Simulation summary

| crystal | space group | theory | electron λ_mfp (300 K, r2SCAN) [nm] |
|---|---|---|---|
| TaAu2 | I4/mmm | phonons alone in r2SCAN, at 300 K | 9.0 |